Computed values

Compound; Symmetry; System; Method; Remark; Result; experiment
rhombohedral Hg2S4TeZn3; R3m, #160; -; r²SCAN; -; "reflectance (589 nm) 23.71 %; RI at 589 nm 2.830; optical extinction coefficient at a wavelength of 589 nm 0.409; RI at 193 nm 2.103; optical extinction coefficient at a wavelength of 193 nm 1.956"; -
rhombohedral InLaPd2; R-3m, #166; -; LDA; -; "reflectance (589 nm) 44.87 %; RI at 589 nm 2.135; optical extinction coefficient at a wavelength of 589 nm 2.380; RI at 193 nm 1.387; optical extinction coefficient at a wavelength of 193 nm 1.579"; -
4H-germanium; P63/mmc, #194; +3% shear strain between [11-20] and [1-100]; HSE06; doubtful: the k-mesh, or the interpolation on it, may be too coarse; "reflectance (589 nm) 43.68 %; RI at 589 nm 4.816"; unstrained Ge (diamond, Fd-3m): refractive index = 4 (298 K)
Ag3Sn2Sb; P4/mmm; -; PBEsol; doubtful; "reflectance (589 nm) 77.22 %; RI at 589 nm 1.786; optical extinction coefficient at a wavelength of 589 nm 4.858"; -
trigonal As2Sc3Se; P-3m1, #164; +1.5% uniaxial strain along [11-20], other dimensions held; PBEsol; -; "reflectance (589 nm) 35.91 %; RI at 589 nm 3.292; optical extinction coefficient at a wavelength of 589 nm 1.458; RI at 193 nm 1.795; optical extinction coefficient at a wavelength of 193 nm 2.042"; -
orthorhombic GaNOZn; Pca21, #29; -; r²SCAN; doubtful; "reflectance (589 nm) 17.18 %; optical extinction coefficient at a wavelength of 589 nm 0.296"; -
tetragonal lead sulfide (PbS); I4/mmm, #139; -; HSE06; -; "reflectance (589 nm) 44.78 %; RI at 589 nm 4.822; RI at 193 nm 0.863; optical extinction coefficient at a wavelength of 193 nm 2.045"; PbS (rock salt, Fm-3m): refractive index = 4.1 (300 K)
3R-niobium disulfide; -; -; rev-vdW-DF2; -; "reflectance (589 nm) 29.57 %; RI at 589 nm 3.366; optical extinction coefficient at a wavelength of 589 nm 0.234; RI at 193 nm 1.698; optical extinction coefficient at a wavelength of 193 nm 2.248"; -
orthorhombic AlLuN4O2Ta2; Fmm2, #42; -; PBEsol; -; "reflectance (589 nm) 33.35 %; RI at 589 nm 3.606; optical extinction coefficient at a wavelength of 589 nm 0.655; RI at 193 nm 1.975; optical extinction coefficient at a wavelength of 193 nm 1.663"; -
orthorhombic AsB3InSb3; Amm2, #38; -; TM; -; "reflectance (589 nm) 39.07 %; RI at 589 nm 4.276; RI at 193 nm 1.157; optical extinction coefficient at a wavelength of 193 nm 2.740"; -
anatase TiO2; I41/amd; -1.5% uniaxial strain along [100]; PBEsol; doubtful: two programs disagree under PBEsol; "reflectance (589 nm) 21.93 %; optical extinction coefficient at a wavelength of 193 nm 0.907"; -
tetragonal BaCuFeLuO5; P4mm, #99; -; PBEsol; not the ground state; "reflectance (589 nm) 17.08 %; RI at 589 nm 2.021; RI at 193 nm 2.167; optical extinction coefficient at a wavelength of 193 nm 0.902"; -
tetragonal CuMo3V4; P4/mmm, #123; -; r²SCAN; -; "reflectance (589 nm) 59.46 %; RI at 589 nm 3.579; optical extinction coefficient at a wavelength of 589 nm 3.788; RI at 193 nm 0.869; optical extinction coefficient at a wavelength of 193 nm 2.745"; -
orthorhombic Al2As3In2P; Cmmm, #65; -; r²SCAN+rVV10; -; "reflectance (589 nm) 43.87 %; RI at 589 nm 4.618; RI at 193 nm 1.318; optical extinction coefficient at a wavelength of 193 nm 2.291"; -
tetragonal InPt2Ti2; P4/mbm, #127; -; PBEsol; -; "reflectance (589 nm) 57.24 %; optical extinction coefficient at a wavelength of 589 nm 3.504; RI at 193 nm 1.040; optical extinction coefficient at a wavelength of 193 nm 2.259"; -
Ga6P2BiSb3; P3m1; -; r²SCAN; -; "reflectance (589 nm) 39.29 %; RI at 589 nm 4.248; optical extinction coefficient at a wavelength of 589 nm 0.668; RI at 193 nm 1.009; optical extinction coefficient at a wavelength of 193 nm 2.494"; -